DFT results

Ga2TeSe2 (P1) was studied in HSE, where its mean interatomic distance between tellurium and its 2 nearest neighbouring atoms equals 2.645 Å.